* In$_{2}$Al$_{3}$P$_{4}$Sb (Imm2): r2SCAN E$_{f}$ -0.48 eV per atom